Simulation summary

AlP (space group P42/mnm), (001) surface, 15.6 Å film by rSCAN -> ionisation energy 5.85 eV